Simulation summary

When In2Se (C2/m) is calculated with r2SCAN, the density of states within about 0.2 eV of the Fermi energy is 0.148 states/eV per atom.
We ran PBEsol on Mo2Ru7Co (P3m1) and found that its density of states within about 0.2 eV of the Fermi energy is 0.935 states/eV per atom, its spin polarisation of the electronic states near the Fermi level is -2.39 % and its maximum spin magnetic moment on a single atom is 0.508 Bohr magnetons.
When Pt3Ga2 (P-3m1) is calculated with HSE06, the density of states within about 0.2 eV of the Fermi energy is 0.332 states/eV per atom.
When TaV2MoO6 (R3) (-0.8% biaxial strain in the (0001) plane) is calculated with r2SCAN (remark: doubtful), the density of states within about 0.2 eV of the Fermi energy is 0.416 states/eV per atom, the spin polarisation of the electronic states near the Fermi level is 99.98 %, the maximum spin magnetic moment on a single atom is 1.939 Bohr magnetons, the total energy per atom referenced to zero strain is -15.35 meV/atom and the ⟨σ∥⟩ (tension positive) is -2.045 GPa.
When HfZrTaS6 (P3m1) (at 0.5 GPa) is calculated with HSE06+D3(BJ), the density of states within about 0.2 eV of the Fermi energy is 0.205 states/eV per atom.
We ran r2SCAN on Co2FePd (P4/nmm) and found that its density of states within about 0.2 eV of the Fermi energy is 0.660 states/eV per atom, its spin polarisation of the electronic states near the Fermi level is -62.81 %, its maximum spin magnetic moment on a single atom is 3.002 Bohr magnetons and its orbital moment m_orb of the most strongly magnetic element is 0.050 Bohr magnetons.
When Nb5Ru (Cmmm) (+4.5% shear strain between [001] and [100]) is calculated with PBEsol, the density of states within about 0.2 eV of the Fermi energy is 0.756 states/eV per atom, the total energy per atom referenced to zero strain is 5.747 meV/atom and the τ is 2.388 GPa.
When rhombohedral arsenic (at 1 GPa) is calculated with LDA+SOC, the density of states within about 0.2 eV of the Fermi energy is 0.084 states/eV per atom.